DFT results

V4Ru3Pt2 (space group C2/m, no. 12) by r2SCAN meta-GGA => calculated electronic band gap 0.00 eV
Zn2SnSiP4 (space group I-4) by GW (G0W0 from r²SCAN) => calculated electronic band gap 2.06 eV
C19H15NO5 (space group P-1, no. 2) by HSE06 hybrid DFT => calculated electronic band gap 4.04 eV
Ag3Bi7S12 (space group C2/m) by HSE06 hybrid DFT => calculated electronic band gap 1.18 eV